DFT results

Compound & Space group & Theory & Result \\
\hline
β-InI₃O₉ & - & r²SCAN+rVV10 shifted to the HSE06 gap & onset of direct absorption at 1 per μm 4.55 eV; theoretical onset above band gap 0.07 eV; onset of direct absorption at 10 per μm 5.05 eV; direct absorption at 589 nm 0.00 per μm; efficiency of an ideal solar cell 0.5 μm thick by direct absorption 0.0 % \\
tetragonal HgBaI₄ & I4₁/amd & r²SCAN+rVV10 & formation energy -1.1 eV/atom \\